HSE06 run on Pt10CuNi (Imm2) (remark: doubtful) finished: enthalpy of mixing ΔH_mix from the P-62m end members Pt5Ni and Pt5Cu = -11.91 meV/atom